Calculated properties

[DFT (LDA)] half-Heusler NiMnSb (No. 216): magnetic moment per atom = 1.33 μ_B/atom; vs lab value: saturation moment per atom 1.28 μB (C1b)
[DFT-r2SCAN] rubidium iron sulfide (RbFeS2) (No. 15): magnetic moment per atom = 0.75 μ_B/atom
[DFT-PBEsol] CsCl-type BeCo: magnetic moment per atom = 0.19 μ_B/atom
[DFT-PBEsol] NiPt intermetallic, (110) surface slab, about 8 Å thick ({100} on the underlying cubic axes), with Au for the outermost Pt: magnetic moment per atom = 0.42 μ_B/atom